Computed values

Calculations on the (010) facet of monoclinic ZrTiTe3 (P21/m) (5.7 Å thick layer) with DFT (r2SCAN) (remark: doubtful: the gap is so narrow that the bands may be crossed or inverted) yield a calculated band gap of 0.0 eV. With HISS, we obtain for a (001) film of WCr (about 12 Å thick) a calculated band gap of 0.0 eV.